Calculated properties

## orthorhombic ScTeCl (Pmmn)
r2SCAN+D4 results
theoretical Kane parameter Ep for the transition across the lowest direct bandgap: 0.00 eV

## GeTe (Pnma)
r2SCAN+rVV10 results
theoretical Kane parameter Ep for the transition across the lowest direct bandgap: 0.03 eV

## chalcopyrite MgSiP2 (I-42d)
r2SCAN results
theoretical Kane parameter Ep for the transition across the lowest direct bandgap: 0.00 eV

## cubic LiLuC (F-43m)
r2SCAN+D4 results
theoretical Kane parameter Ep for the transition across the lowest direct bandgap: 0.88 eV
theoretical offset of the absorption edge above Eg: 0.00 eV

## triclinic Zn6Ge3Se5S7 (P1)
r2SCAN results
theoretical Kane parameter Ep for the transition across the lowest direct bandgap: 3.85 eV

## Cs2AgI5 (Pm)
r2SCAN+rVV10 results
theoretical Kane parameter Ep for the transition across the lowest direct bandgap: 0.00 eV

## chalcopyrite CuGaTe2 (I-42d)
r2SCAN+rVV10 results
theoretical Kane parameter Ep for the transition across the lowest direct bandgap: 3.16 eV

## tetragonal CsIn3 (I-4m2)
r2SCAN results
theoretical Kane parameter Ep for the transition across the lowest direct bandgap: 2.07 eV
theoretical offset of the absorption edge above Eg: 0.18 eV

## monoclinic Li2Ge3ON4 (Cm), gap: HSE06, wavelength: 589, thickness: 500
r2SCAN results
theoretical Kane parameter Ep for the transition across the lowest direct bandgap: 0.95 eV

## trigonal In2HfBr6 (P-3)
r2SCAN+rVV10 results
theoretical Kane parameter Ep for the transition across the lowest direct bandgap: 0.58 eV

## rhombohedral Cs2NaAs7 (R3m)
r2SCAN+rVV10 results
theoretical Kane parameter Ep for the transition across the lowest direct bandgap: 0.29 eV
theoretical offset of the absorption edge above Eg: 0.23 eV

## 6H-Ba3SrTa2O9, gap: HSE06, wavelength: 589, thickness: 500
r2SCAN+rVV10 results
theoretical Kane parameter Ep for the transition across the lowest direct bandgap: 0.00 eV